First-principles data

crystal & space group & case & theory & remark & result & experiment \\
\hline
PtGe & - & (010) film, about 7 Å thick, with Co for the outermost Pt & DFT-PBE & - & WF 4.42 eV & - \\
trigonal PbSbAsO$_{6}$ & P312 & - & DFT-PBE & - & average electron effective mass 0.36 m₀ & - \\
LiGaS2 & I-42d & - & DFT-PBE & - & hole eff. mass (directional harmonic avg.) 0.588 m₀; shear modulus (VRH average) 21.73 GPa; VRH-averaged elastic modulus E 56.21 GPa; second-order elastic constant C$_{11}$ 64.34 GPa; second-order elastic constant C$_{12}$ 29.74 GPa & - \\
CrB-type tantalum monoboride (001) surface & - & thickness t = 4.7 Å & DFT-r2SCAN & doubtful: it includes the strain energy of another functional's geometry & surface energy σ 3.62 J/m^2 & - \\
rhombohedral bismuth triiodide & R-3 & isolated sheet, 1 monolayer & revTPSS & - & EA 3.87 eV & - \\
2H beta-gallium selenide & - & isolated sheet, 3-layer stack & PBE+D3(BJ)+SOC & - & EA 4.00 eV & GaSe (phase not stated): electron affinity 3.35 eV \\
rhombohedral PbSi$_{7}$ & R3m & - & r2SCAN+SOC & doubtful: it includes the strain energy of another functional's geometry & enthalpy of formation 0.18 eV/atom & - \\
hexagonal AuCu & P-6m2 & neutral hydrogen interstitial, 36-atom supercell & WC & - & density of states within about 0.4 eV of the Fermi energy 0.253 states/eV per atom & - \\